the aqueous cleavage of the Si-N bond of Si(OH)3-NHSi(OH)3 (a cluster model of silicon nitride) by water (helped by NH3), 3 further explicit waters, etchant at 1 mol/L, associative path / PBE0-D3(BJ)/SMD//B3LYP-D4 (remark: this method missed its lab check; the change with temperature is unreliable; ωB97M-V's Si-N barriers are far below those from measured etch rates) / log10 of the Eyring rate per bond in s⁻¹ (80 °C, 1 mol/L of etchant) 3.1
reactant complex of the gas-phase protolysis Cu(hfac)(cod) + HCl → Cu(cod)Cl + Hhfac, singlet; Hhfac: hexafluoroacetylacetone (enol), cod: 1,5-cyclooctadiene, hfac: hexafluoroacetylacetonate / ωB97X-D3(BJ) / Cu-O distance (bond that the reaction breaks) 2.01 Å / Cu-O Mayer bond order (bond that the reaction breaks) 0.72 / H-Cl distance (bond that the reaction breaks) 1.30 Å / H-Cl Mayer bond order (bond that the reaction breaks) 0.93 / Cu-Cl distance (bond that the reaction forms) 4.02 Å / Cu-Cl Mayer bond order (bond that the reaction forms) 0.03